Task: estimate the ωB97X-D3(BJ) result for gaseous OsH⁺ (quintet, cation of: osmium monohydride).
Answer: r(Os-H) 1.590 Å